The Mg(Hf)-La(Hf) associate in HfZrO₄ [#7] (polar orthorhombic phase, Hf and Zr in alternate (001) planes, charge 0, spin 1/2, about C1 symmetry, nucleus: Zr with 7 O at 2.04 to 2.30 Å, 2.1 Å from the atom with the most spin) was studied in DD-PBE0 on HSE06 geometries (remark: a lower, rearranged state exists; the isotropic part is numerically unsure by about 3 MHz; the isotropic part lacks core polarization), where its isotropic ⁹¹Zr hyperfine coupling a equals 8.82 MHz.
Within DD-PBE0 on HSE06 geometries, the N(O)-Ca(Zr) associate in monoclinic ZrO₂ (charge +2, spin 1/2, on the O site with 3 Zr at a mean 2.09 Å, about C1 symmetry, nucleus: Zr with 7 O at 2.04 to 2.32 Å, 3.12 Å from the atom with the most spin) (remark: the isotropic part is numerically unsure by about 3 MHz; the isotropic part lacks core polarization) is found to have an isotropic ⁹¹Zr hyperfine coupling a of -14.6 MHz.